First-principles data

Compound  Symmetry  Case  Functional  Result
Al₃AgNiCo  I4/mmm  I4/mmm order with 80% unlike pairs  PET-OMat-S (machine-learned potential)  volume 13.4 Å³/atom
CoIr₂W  P4/mmm  -  MACE-MPA-0 (machine-learned potential)  shear modulus (Hill average) 206.3 GPa; Young's modulus (Hill average) 513.6 GPa; energy relative to the Cmcm structure 82.71 meV/atom; Poisson's ratio (Hill average) 0.245; longitudinal speed of sound in a polycrystal 5.686 km/s; transverse speed of sound in a polycrystal 3.305 km/s
Cd2SnPbP3As  P1  -  hybrid DFT (HSE06)  theoretical band gap 0.39 eV
Al₂CaTe₄  I422  -  DFT-PBEsol  bulk modulus 31 GPa